First-principles data

| Formula | Functional | Energy referenced to the starting point [eV] |
|---|---|---|
| Si with 1 added Pt and 3 added H (charge state +1, configuration 773487) | PBEsol | 0.34 |